Computed values

r²SCAN+rVV10 predicts that TlAcSnCl6 (space group P3) (remark: without LO-TO splitting) has a highest zone-center phonon of 243 cm⁻¹. r2SCAN meta-GGA gives Li2CuAlP2 (lithium copper aluminum phosphide) (space group No. 122) (remark: without LO-TO splitting) a highest zone-center phonon of 477 cm⁻¹. r2SCAN meta-GGA predicts that Na2Sr(CO3)2 (space group No. 1) (remark: without LO-TO splitting) has a highest zone-center phonon of 1480 cm⁻¹. r2SCAN meta-GGA gives PbFCl-type BaClF (remark: without LO-TO splitting) a highest zone-center phonon of 284 cm⁻¹.